{"compound": "interstitial carbon near the interfaces of SiO2 on the polar basal faces of 4H-SiC", "system": "3.3 Å into the amorphous SiO2 from interface 1, the Si face, (0001), of 4H-SiC against SiO2, bonded to 1 O + 1 Si at charge +2, bonded to 1 O + 2 Si at charge -2", "method": "TASK", "remark": "one site in one model; includes a wider rearrangement of the stack; the same calculation in HSE06 missed its lab check", "(+1/0) charge transition level above the VBM of 4H-SiC [eV]": 0.38, "(0/-1) charge transition level above the VBM of 4H-SiC [eV]": 2.37}